formula  symmetry  case  method  electron affinity [eV]
Ba2TeSe5  No. 8  (110)-oriented surface, outermost layer Se, subsurface BaSe2, from the bulk band edges  hybrid DFT (HSE06)  4.15